Simulation summary

Q: What does r2SCAN+rVV10 give for 2-atom Ni cluster on the clean buckled-dimer Si(100)-p(2×2) surface (lowest heaped or upright form) (remark: an atom lies within the surface; the lowest form lies wholly beneath the top layer)?
A: The min. d(Ni–Ni), intracluster is 2.48 angstrom, the shortest distance to a surface Si atom is 2.25 angstrom, the Bader net charge on the supported cluster (positive = electron-deficient) is -0.44 e, the m_s of the cluster (Hirshfeld, net) is 0.0 μB and the adhesion energy relative to the free cluster frozen in its supported geometry (positive = bound) is 6.91 eV.

Task: estimate the r2SCAN+rVV10 result for a 5-atom Ni cluster on monolayer MoTe2 (lowest flat-lying form) (remark: an atom lies within the surface; the flat form isn't level).
Answer: min. d(Ni–Ni), intracluster 2.26 angstrom, shortest distance to a surface Mo atom 2.32 angstrom, Bader net charge on the supported cluster (positive = electron-deficient) -0.29 e, m_s of the cluster (Hirshfeld, net) 2.0 μB and adhesion energy relative to the free cluster frozen in its supported geometry (positive = bound) 7.33 eV